r2SCAN+rVV10 + harmonic transition-state theory on rescaled r2SCAN geometries and vibrations run on cobalt aluminide [Pm-3m], Clᵢ diffusion, p(HCl) = p(H₂) = 1 bar, assuming a dilute solution and no compound formation (remark: not checked against measurements; run without spin, though r2SCAN would give the crystal moments; the small cell strains the interstitial, raising its energy; the small cell strains the saddle, raising its energy) finished: log10 of the permeability in atoms/(m s) (100 °C) = -102.6, log10 of the permeability in atoms/(m s) (400 °C) = -49.2, log10 of the permeability in atoms/(m s) (800 °C) = -24.4
optB88-vdW//r2SCAN+rVV10 run on amorphous Al₂O₃ with 7.2×10¹⁴ OH/cm², reaction C3H9Si* + H2O → C3H10OSi + H* at a full inhibitor layer of (dimethylamino)trimethylsilane (bound by SiMe3(NMe2) + H* → SiC3H9* + C2H7N; 2.7 per nm²), simulation cell cross-section 1.11 nm² (remark: r2SCAN+rVV10 missed its lab check on layers' densities and losses; one patch of a glass that a learned potential made; the slab has a lower form) finished: reaction energy (from the separated reactants to the adsorbed products) = 0.15 eV, reaction energy (from the separated reactants to the separated products) = 0.61 eV, desorption energy of the gaseous product = 0.46 eV
B2GP-PLYP-D3(BJ)//ωB97X-D3(BJ) run on gas-phase dissociative ionization e⁻ + SnMe2(NH2) → SnMe2⁺ + NH2 + 2 e⁻ (remark: not checked against measurements) finished: thermochemical threshold energy at 0 K = 9.72 eV
B2GP-PLYP-D3(BJ)//ωB97X-D3(BJ) run on VO₂⁻ formation by electron attachment to gas-phase VO₂Br with loss of a neutral bromine atom (remark: not checked against measurements; the double hybrid and the other functionals disagree) finished: thermochemical threshold energy at 0 K = 2.48 eV
r2SCAN+rVV10 run on Al-doped antipolar orthorhombic Pbca ZrO₂ with 12.5% Al on the cation sites and 3.12% charge-compensating O vacancies on the O sites, fully relaxed Zr₂₈Al₄O₆₂ supercell, one special quasi-random structure finished: volume per cation site = 32.87 Å³
HISS run on defect complex of an oxygen vacancy and an added fluorine atom near the a-Al₂O₃/a-In₃GaZn₂O₈ heterointerface, 0.4 Å from interface 1 on the amorphous In₃GaZn₂O₈ side (remark: one site in one model; a lower structure may be missing; not checked against measurements) finished: passivation reaction energy (negative if exothermic) exchanging atoms with F2 molecules (Fermi level at mid-gap of amorphous In3GaZn2O8) = -2.86 eV, passivation reaction energy (negative if exothermic) from HF, releasing 1/2 H2 (Fermi level at mid-gap of amorphous In3GaZn2O8) = 0.18 eV
r2SCAN+rVV10//rev-vdW-DF2 run on C₂H₆ adsorbed on the Al/Rh termination of RhAl(110) (remark: the same calculation in rev-vdW-DF2 missed its lab check on binding energies) finished: harmonic free energy of adsorption at 10 Pa (200 °C) = 0.66 eV, harmonic free energy of adsorption at 10 Pa (300 °C) = 0.85 eV, harmonic free energy of adsorption at 10 Pa (400 °C) = 1.04 eV
PBEsol on rescaled r2SCAN geometries run on copper [Fm-3m], cleavage fracture on a (111) plane decorated with Mg_Cu substitutional defects, Mg coverage 4.52 atoms nm⁻² or 1 per 4 primitive 1×1 cells, no net cell charge, cleavage through a 2.06 Å interlayer gap (remark: the same calculation in r2SCAN missed its lab check) finished: change in the relaxed work of separation per Mg atom (its segregation energy from the crystal to the new surface, negative if it embrittles) = -0.70 eV, relative change in the relaxed work of separation (from the pure crystal's) = -15.5 %
HISS run on alpha-quartz SiO2 [P3221], Y on Si's site, net spin 1 μB at charge 0 and 0 μB at charge -1 (remark: it has rearranged away from the named sites; this method missed its lab check) finished: transition level above valence band (0/-1) = 2.28 eV, transition level below conduction band (0/-1) = 6.69 eV
LAK + Boltzmann transport run on fcc Cu(111) coated with a thin Ta film made by melt-and-quench, layer coverage 26 nm⁻², mean over 2 configurations, surface supercell area 89 Å² (remark: the same calculation in r2SCAN missed its lab check; a learned potential made the layer; so thin a layer can crystallize, which makes the result depend on the cell) finished: diffuseness 1 - p of electron scattering (share of drift momentum lost, 0 if specular) = 0.847, added resistivity times thickness per surface of a thick film = 9.94 μΩ cm nm
r2SCAN + Landauer transport run on (20-23) symmetric tilt grain boundary about the [1-210] axis in hcp Ru (remark: this method missed its lab check; may not be converged) finished: specific resistance = 0.494 fΩ m², mean electron reflection probability = 45.7 %, Landauer conductance per area = 0.9260 ×10¹⁵ S/m²
LDA run on polar orthorhombic (Pca21) Hf₀.₂₅Zr₀.₇₅O₂, zero stress, one Zr₂₄Hf₈O₆₄ SQS supercell, coherent switching, oxygen moving across the cation planes, Pbcm pathway (remark: not checked against measurements) finished: switching barrier = 139.5 meV per formula unit, spontaneous polarization (half the charge switched along c) = 66.4 μC/cm²
optB88-vdW on rev-vdW-DF2 geometries run on adsorbate-free Mo(110) surface, ordered monolayer of the amine C6H7N (R-NH2 → RNH2*, R = phenyl), grafting density 4.77 molecules/nm², 2 per simulation cell (remark: not checked against measurements) finished: reaction energy per molecule (from the uncoated surface and the gas, negative if favourable) = -1.20 eV
PBEsol on r2SCAN+rVV10 geometries run on unsupported (101) nanosheet comprising 8 cationic layers of orthorhombic Pca21-HfO₂, c-axis polarization, 36 Å² cell, 3 H₂O added to each surface, 1 H⁺ relocated from the positively poled to the negatively poled surface (remark: not checked against measurements; some molecules are loosely bound and turn easily; sensitive to the arrangement of H) finished: vacuum level at the polarization's positive face minus that at its negative face = 0.89 eV
PBEsol run on Mn replacing Ni at the coincidence interface of NiAl(110) with O-terminated α-quartz SiO₂(0001), solute coverage 1 atom per 1.74 nm², 15:8 coincidence cell, 30° rotation, SiO₂ strained 2.9% and 0.8% (remark: the same calculation in r2SCAN missed its lab check; an idealized interface, with no sites tried inside the SiO2; the partner has distorted; the conductor would break within itself first; the fracture surfaces are metastable; the bare oxygen-rich face may have a lower form) finished: Rice-Wang change in the work of separation per solute atom (negative if embrittling) (solute on the NiAl fracture surface) = -0.43 eV
transition-state theory with Eckart tunneling on r2SCAN-D4//ωB97X-D3(BJ) run on gas-phase reaction CH3C(O)OH + Si(NH2)(OSiH3)3 → NH3 + Si(OSiH3)3(OC(O)(CH3)), second reactant: a molecular model of an amino group on oxide; surface modeled: silicon oxynitride (remark: not checked against measurements; overstated, as the saddle lies below the reactants) finished: log10 of the rate constant in cm³ molecule⁻¹ s⁻¹ (100 °C, high-pressure limit) = -14.4, log10 of the rate constant in cm³ molecule⁻¹ s⁻¹ (200 °C, high-pressure limit) = -15.0, log10 of the rate constant in cm³ molecule⁻¹ s⁻¹ (300 °C, high-pressure limit) = -15.3, log10 of the rate constant in cm³ molecule⁻¹ s⁻¹ (400 °C, high-pressure limit) = -15.6
r2SCAN run on non-crystalline In–Ga–Zn oxide with [In]:[Ga]:[Zn] = 5:1:3, O atom (bonded to 2 In, 1 Ga and 1 Zn; 3.92 Å from the defect) at interstitial H (charge -1; as a hydroxyl; nearest metals In at 2.5 Å, In at 2.6 Å, In at 2.6 Å, In at 2.7 Å and Zn at 3.4 Å) (remark: not checked against measurements; a learned potential made the glass; it may ionize in a larger cell; metals trap two of the electrons, and in HSE06 such forms are almost never as stable as charge +1; includes a lasting rearrangement of the glass; without the cell's charged background, about 0.2 eV higher per unit of positive charge; with the core hole its sign may differ) finished: initial-state O 1s binding-energy shift (relative to its element's mean in the defect-free film) = 0.28 eV, initial-state O 1s binding-energy shift (relative to the same atom without the defect) = 0.41 eV
rev-vdW-DF2 run on surface-bound SiFN(CH₃)₂ on silicon-terminated tetragonal MoSi₂(112) (remark: the surface itself rearranges) finished: shortest bond from adsorbate N to surface Si = 1.92 Å, shortest bond from adsorbate Si to surface Si = 2.39 Å, shortest bond from adsorbate Si to surface Mo = 2.55 Å, longest C-N bond length within the adsorbate = 1.49 Å, N-Si bond length within the adsorbate = 1.93 Å, Si-F bond length within the adsorbate = 1.64 Å
rev-vdW-DF2 run on CH₃F adsorbed on the Ni/Si termination of NiSi(111) (remark: this method missed its lab check) finished: adsorption energy (negative if bound) = -0.24 eV, formation energy (against CH4(g), HF(g) and H2(g)) = 0.87 eV
r2SCAN+rVV10 run on clean GaP(001) with the (2×4) mixed-dimer reconstruction, reaction PH3(g) → PH2* + H* (dissociative adsorption; PH2 goes to the Ga atom and H to the P atom) at the two atoms of one dimer (bare Ga and bare P), periodic surface cell, 2.36 nm² (remark: not checked against measurements) finished: adsorption energy before reaction (negative if bound) = -0.72 eV, reaction energy (from the separated reactants to the product) = -0.96 eV
LAK on r2SCAN geometries run on non-crystalline In–Ga–Zn oxide with [In]:[Ga]:[Zn] = 1:1:4, Zn atom (bonded to 4 O at 1.87 to 2.13 Å) (the higher in coupling of 2 such), sample 2, generated by quenching, no defect introduced (remark: such values missed their lab check; a learned potential made the glass; the sign means little, as η is near 1) finished: quadrupole coupling C_Q of ⁶⁷Zn = 28.9 MHz
HSE06 on r2SCAN geometries run on amorphous In-Ga-Zn oxide (In:Ga:Zn = 1:1:2), O atom (bonded to 2 Ga and 1 Zn at 1.81 to 1.91 Å), defect-free, quenched sample 4 (remark: such values missed their lab check; a learned potential made the glass) finished: quadrupole coupling C_Q of ¹⁷O = 6.11 MHz
harmonic transition-state theory on r2SCAN+rVV10//rev-vdW-DF2 run on the reaction OH* → H* + O* on Al-terminated RuAl(100) precovered with 20.5 O per nm², 1.07 nm² cell (remark: the same calculation in rev-vdW-DF2 missed its lab check on clean surfaces' barriers; the surface itself rearranges; an adsorbed state may be short-lived; the layer has a lower arrangement that the search missed; the barrier may be too high, as the path starts above the reactants' lowest state; the saddle has no imaginary mode on a rigid slab; may include a further rebuilding of the surface) finished: log10 of the backward rate constant in s⁻¹ (300 °C, per site at unit coverages) = -6.7
harmonic transition-state theory on r2SCAN+rVV10//rev-vdW-DF2 run on reaction Al(CH3CH(CH2)CH3)I* → Al(CH3CH(CH2)CH3)* + I* on Al-terminated θ-CuAl2(001) (remark: the same calculation in rev-vdW-DF2 missed its lab check on barriers) finished: log10 of the forward rate constant in s⁻¹ (200 °C) = 8.3, log10 of the forward rate constant in s⁻¹ (300 °C) = 9.1, log10 of the forward rate constant in s⁻¹ (400 °C) = 9.6, log10 of the backward rate constant in s⁻¹ (300 °C, per site at unit coverages) = 8.7